Computed values

Task: estimate the rev-vdW-DF2 result for the reaction (MeCp)* → cyclo[C(CH2)CHCHCHCH]* + H* on Ru(0001).
Answer: C–H distance in the transition state, breaking bond 1.46 Å, ν‡ (magnitude of the imaginary frequency, fixed slab) 870 1/cm, total net Bader charge of the adsorbed species in the TS geometry -0.39 e and zero-point energy correction to the forward activation energy -0.13 eV